Calculated properties

When Sr5Ga2F16 (Ccce) is calculated with r2SCAN shifted to the HSE06 gap, the refractive index at long wavelengths is 1.45, the electronic permittivity is 2.11, the refractive index at 589 nm is 1.46, the birefringence at long wavelengths is 0.007, the birefringence at 589 nm is 0.008 and the Abbe number is 110. When K2Cd2Ge2O7 (P-31m) is calculated with r2SCAN meta-GGA, the electron density of states mass is 0.32 m_e, the effective density of conduction states at 300 K is 4.5e+18 per cm³, the distance to the next conduction band is 3.32 eV, the hole mass is 2.5 m_e, the hole density of states mass is 4.7 m_e and the effective density of valence states at 300 K is 2.5e+20 per cm³. We ran r2SCAN meta-GGA on intermetallic YSc$_{3}$Rh$_{4}$ (R-3m, No. 166) and found that its mean interband ε2 from 800 to 2500 nm is 37. We ran r2SCAN meta-GGA on strontium palladium iridium oxide (Sr$_{2}$PdIrO$_{6}$) (C2/m, No. 12) and found that its sizes of spin moments (with spin-orbit coupling, Ir) is 0.96 μB.